{"compound": "spinel calcium ferrite", "method": "r2SCAN+U", "rigidity modulus [GPa]": 39, "elastic modulus [GPa]": 108}
{"compound": "Fe3 O16 P4 V1", "space_group": "Pm", "method": "r2SCAN+U", "rigidity modulus [GPa]": 53, "elastic modulus [GPa]": 124}
{"compound": "α-MoSi2", "space_group": "I4/mmm", "method": "r2SCAN+rVV10", "rigidity modulus [GPa]": 199, "elastic modulus [GPa]": 460, "observed": "shear modulus 164.8 GPa (tetragonal, about 95% dense, 5.991 g/cc), Young's modulus 406.9 GPa (ceramic, about 5% porosity, sintered)"}
{"compound": "Gd2TiO5", "space_group": "Pnma", "method": "r2SCAN", "rigidity modulus [GPa]": 66, "elastic modulus [GPa]": 172}
{"compound": "As1 B2 P1", "space_group": "I-42d", "method": "r2SCAN+rVV10", "rigidity modulus [GPa]": 155, "elastic modulus [GPa]": 351}
{"compound": "Fe8Co3", "space_group": "C2/m", "method": "r2SCAN", "rigidity modulus [GPa]": 106, "elastic modulus [GPa]": 269}
{"compound": "Ni3 Sn5 Y2", "space_group": "Cmc21", "method": "r2SCAN", "rigidity modulus [GPa]": 44, "elastic modulus [GPa]": 115}
{"compound": "Al2 In1 P3", "space_group": "Imm2", "method": "r2SCAN", "rigidity modulus [GPa]": 45, "elastic modulus [GPa]": 115}